DFT results

formula & system & method & remark & log10 of the net rate per site in s⁻¹ at 150 °C, ignoring competing reactions & log10 of the net rate per site in s⁻¹ at 250 °C, ignoring competing reactions & log10 of the net rate per site in s⁻¹ at 350 °C, ignoring competing reactions \\
\hline
W(110) (clean surface) & reaction Ta(NMe2)5 → Ta(NMe2)4* + NMe2* (Ta(NMe2)5 = pentakis(dimethylamido)tantalum) at a full inhibitor layer of acetic acid (bound by AcOH → C2H3O2* + ½ H2; 7.4 per nm²), less one molecule per cell,, in-plane cell area 1.48 nm², pressure of the gas 10 Pa & transition-state theory on optB88-vdW//r²SCAN+rVV10 & not checked against measurements; from a constrained structure, not a true saddle; the final products' energy is unknown; the inhibitors move aside, over an unknown barrier; with estimated vibrations & -76.9 & -63.4 & -54.2 \\